Calculated properties

| Compound | Space group | Case | Method | Remark | Result |
|---|---|---|---|---|---|
| Pca2₁ HfO2 with 6.25% Sr on cation sites, compensated by vacancies on 3.12% of O sites | - | (001)-oriented film, ε = -2% (biaxial), one Hf30Sr2O62 special quasirandom structure, monodomain, x1 along the long cell axis, x3 along P referenced to fluorite | r2SCAN meta-GGA | not checked against measurements | piezoelectric constant e33 -0.76 C/m²; piezoelectric constant e31 -0.85 C/m²; piezoelectric constant e32 -1.67 C/m²; piezoelectric constant e15 -0.10 C/m²; piezoelectric constant e24 0.56 C/m² |
| monoclinic HfO2 | - | hydrogen–fluorine complex (H_i–F_i), spin magnetic moments of 1 and 0 μB in charge states -1 and -2, respectively, metastable in charge state -2 | HISS | one charge is never the lowest (negative U); a lower electronic state was found; the pair isn't bound at some charges; one charge would lose its carrier to a band; the host also self-traps holes; such values missed their lab check | emission width at 0 K (hole capture at charge -2) 0.49 eV |
| amorphous Al2O3 with 7.2 OH per nm² | - | reaction Mo(MeCp)(CO)2(NO) → Mo(MeCp)(CO)(NO)* + CO (Mo(MeCp)(CO)2(NO) = dicarbonyl(methylcyclopentadienyl)(nitrosyl)molybdenum) at a full inhibitor layer of aniline (bound by aniline + OH* → C6H6N* + H2O; 4.5 per nm²), 1.11 nm² cell, gas at 10 Pa | transition-state theory on ωB97M-V//r²SCAN+rVV10 | not checked against measurements; a structure isn't fully relaxed; a surface atom is drawn up, over an unknown barrier; from a constrained structure, not a true saddle; one patch of a glass that a learned potential made; the slab has a lower form; with estimated vibrations | log10 of the rate constant of the reaction from the adsorbed state in s⁻¹ (250 °C) -49.0 |
| a free-standing (001) film of 6 cation layers cut from tetragonal (P42/nmc) ZrO2 | - | indexed on a 3.6 × 3.6 × 5.2 Å cell, with 1 × (O added as a peroxide) on each face per 26 Å² cell | r²SCAN+rVV10 | not checked against measurements; rough | energy of a triplet state above the singlet 3.9 eV |
| (001)-oriented polar orthorhombic Hf0.5Zr0.5O2 (space group Pca2_1) between short-circuited (110)-oriented molybdenum electrodes | - | 8 cation planes thick, ordered alloy, at -2% biaxial strain, bcc Mo strained to fit the film, abrupt single-domain model, polarization counted from cubic fluorite, at the interface that the polarization points away from | r²SCAN+rVV10 | not checked against measurements | distance from the film's outermost cations to the electrode's first plane 2.83 Å; buckling of the electrode's first plane 0.33 Å; Bader charge of the nearer half of the electrode 3.09 e/nm²; mean Bader charge of the film's outermost O -1.24 e; greatest height of the film's O beyond its outermost cations 1.42 Å |
| 3C-SiC | F-43m | Mn on Si's site, charge +1, 2 unpaired electrons, no free-carrier scattering | r²SCAN + T-matrix and Boltzmann transport | this method missed its lab check on dopants that give free carriers; the defect's scattering is probably a little low; leaves out scattering by the defect's spin or reorientation; may not be converged in the phonon mesh | threshold defect concentration (lowering the lattice thermal conductivity at 300 K by 10%) 6.5e+18 cm⁻³; threshold defect concentration (lowering the lattice thermal conductivity at 300 K by 50%) 1.4e+20 cm⁻³ |
| adsorbed CH3C(C)C(CH2)O on Ru(0001) | - | - | optB88-vdW//rev-vdW-DF2 | the same calculation in rev-vdW-DF2 missed its lab check | formation energy (against CH4(g), H2O(g) and H2(g)) 3.86 eV |
| atomic Cl adsorbed on hydroxylated hexagonal La2O3(0001), with 10.0 OH per nm² | - | adsorbate surface density 0.83 × 10¹⁸ m⁻² | r²SCAN+rVV10 | one of several forms of this termination; the surface is metastable, as it has a lower form | shortest bond from adsorbate Cl to surface La 3.02 Å; shortest hydrogen bond (O-H···Cl, from the surface's H to the acceptor) 2.30 Å |